DFT results

With DFT-LDA, we obtain for the (101̄0) InGa₃Al₂N₆ surface (P31m) (4.8 Å thick film) an ionization energy of 5.93 eV.

Calculations on the (110) surface of BaSr2In3 (P4/mmm) (8.6 Å film) with optB88-vdW yield a work function of 3.31 eV.

Calculations on neutral O in an interstitial position in Ag₁₄InSn (P4/mmm) (32-site supercell, all Δμ = 0 relative to the elemental phases) with r²SCAN+rVV10 yield a formation energy of -0.35 eV.

Calculations on ZnC₄H₄O₄ (C2) with HSE06 hybrid DFT yield a lattice constant a of 7.586 Å, a lattice constant b of 6.282 Å and a lattice constant c of 6.427 Å.

Calculations on a neutral vacancy on the Li sublattice (site 2 of 3) in Li₅HF₄ (R3̄m) (40 atoms/cell) with AM05 yield a computed widest gap near the Fermi level of 4.934 eV and a computed gap between filled and empty levels of 0.000 eV.

Calculations on substitutional Ti on the Nb site in NbSi₂ (niobium disilicide) (P3₁12) (1 out of 9) with r2SCAN meta-GGA yield a lattice constant a of 4.788 Å, a lattice constant c of 6.577 Å, a mean distance from the doped site to its 10 nearest neighbours of 2.686 Å and a change in volume per atom of -0.415 %.

With PET-OMAD-S (machine-learned potential), we obtain for In₆N₂AsPSb₂ (Cm) a volume of 24.9 Å³/atom.

Calculations on the (0 0 1) SrZnCl₄ surface (I4₁/a) (7.1 Å thick film) with HSE06 hybrid DFT yield an electron affinity of 2.62 eV.

Calculations on substitutional Co on the Ca site in cubic calcium metasilicate perovskite (doped with 12.5% cobalt) with HSE06 hybrid DFT yield a net spin moment of the cell of 3 μB.

Calculations on substitutional Br on the C site (5-fold site) in rhombohedral aluminum carbide (1 out of 27) with DFT-LDA (remark: doubtful: it includes the strain energy of another functional's geometry) yield a substitution energy of 4.76 eV.

Calculations on the (100) surface of Nb2Mo3 (C2/m) (19.4 Å film) with r2SCAN meta-GGA yield a mean distance to the nearest neighbour of 2.673 Å, a distance between the film's outermost nuclei of 17.93 Å and a shortest distance between two atoms of 2.548 Å.

With HSE06 hybrid DFT, we obtain for LaScZn8Ga4 (C2/m) a volume of 17.6 Å³/atom.

With r²SCAN+rVV10, we obtain for MgZrSn (P4/nmm) a density of states within about 0.2 eV of the Fermi level of 0.429 states/eV per atom.

With DFT (PBEsol), we obtain for Hg₂Zn₅Te₇ (Cm) a shear modulus (Hill average) of 20.60 GPa, a Young's modulus (Hill average) of 53.97 GPa and a Poisson's ratio (Hill average) of 0.310.

With DFT (PBEsol), we obtain for the (1 1 0) MgNi₂Al surface (P4/mmm) (8.1 Å thick film) a work function of 4.34 eV.

With BEEF-vdW, we obtain for the (1 1 0) Sc₂IrAl surface (P4/mmm) (4.7 Å thick film) a surface energy of 1.47 J/m2.

Calculations on substitutional P on the S site (next to 2 In and 1 Sc) in ScInS₃ (Cc) (1 out of 18) with DFT-LDA (remark: doubtful: it includes the strain energy of another functional's geometry) yield a substitution energy of 2.61 eV.

Calculations on the (010) surface of Nb8Ir (Fmmm) (9.7 Å film) with HSEsol yield a computed band gap of 0.00 eV.

Calculations on the (1 0 0) Pt₅Zn₂Al surface (Pbam) (8.1 Å thick film) with r2SCAN meta-GGA yield a computed band gap of 0.00 eV.

With BEEF-vdW, we obtain for substitutional Mg on the Sr site in SrPtPd₂As (C2/m) (1 out of 6) (remark: doubtful: it includes the strain energy of another functional's geometry) a substitution energy of 1.67 eV.

Calculations on the (0 0 1) MgTi₄N₅ surface (Immm) (22.4 Å thick film) with r²SCAN+rVV10 yield a surface energy of 3.45 J/m2.

With r²SCAN+SOC, we obtain for MgAg3 (C2/m) a density of states within about 0.4 eV of the Fermi level of 0.252 states/eV per atom.

Calculations on Rh₂Ni₂Cu₃ (C2/m) with BEEF-vdW yield a density of states within about 0.4 eV of the Fermi level of 0.989 states/eV per atom, a spin polarisation near the Fermi level of -34.71 % and a largest spin moment on one atom of 0.753 μB.

With HSE12s, we obtain for Ta5BGe3 (P63/mcm) a density of states within about 0.4 eV of the Fermi level of 0.354 states/eV per atom.